| formula | symmetry | system | theory | remark | result |
|---|---|---|---|---|---|
| baddeleyite-type hafnium oxide | - | vanadium at the hafnium position, charge 0, spin 1/2, about C1 symmetry, nucleus: O with 1 V at 1.95 Å and 2 Hf at 2.05 to 2.06 Å, 1.95 Å from the atom with the most spin | r²SCAN on HSE06 geometries | in a test radical the isotropic part was over 25% off the all-electron value | ¹⁷O Fermi contact term 1.27 MHz; ¹⁷O anisotropic hfi parameter (A∥ − a)/2 -3.19 MHz |
| monoclinic zirconia | P2_1/c | nickel at the zirconium position, charge 0, spin 1, about C1 symmetry, nucleus: O with 1 Ni at 2.10 Å and 3 Zr at 2.10 to 2.22 Å, 2.1 Å from the atom with the most spin | DD-PBE0 on HSE06 geometries | a lower, rearranged state exists | ¹⁷O Fermi contact term -26.6 MHz; ¹⁷O anisotropic hfi parameter (A∥ − a)/2 -6.29 MHz; ¹⁷O quadrupole coupling constant -1.93 MHz; atomic spin population (Voronoi partitioning) 0.073 electrons |
| α-alumina | R-3c | magnesium at the aluminum position next to carbon at the aluminum position, charge +3, spin 3/2, about C1 symmetry, nucleus: O with 4 Al at 1.88 to 2.07 Å, 4.59 Å from the atom with the most spin | HSE06 | the ground state is unsure | ¹⁷O Fermi contact term -11.5 MHz; ¹⁷O anisotropic hfi parameter (A∥ − a)/2 -13.9 MHz; ¹⁷O quadrupole coupling constant -2.49 MHz; nuclear quadrupole coupling asymmetry η 0.51; atomic spin population (Voronoi partitioning) 0.243 electrons; PAW-sphere s spin population of the atom 0.006 electrons |
| HfZrO4 | Pc | Ga on Hf's site next to N on O's site, polar orthorhombic phase, Hf and Zr in alternate (001) planes, charge +3, spin 1/2, on the O site with 1 Hf and 2 Zr at a mean 2.11 Å, about C1 symmetry, nucleus: O with 1 N at 1.35 Å, 1 Hf at 2.16 Å and 1 Zr at 2.36 Å, 1.35 Å from the atom with the most spin | DD-PBE0 on HSE06 geometries | - | ¹⁷O Fermi contact term -8.67 MHz; ¹⁷O anisotropic hfi parameter (A∥ − a)/2 -21.3 MHz; ¹⁷O quadrupole coupling constant -12.9 MHz; atomic spin population (Voronoi partitioning) 0.113 electrons |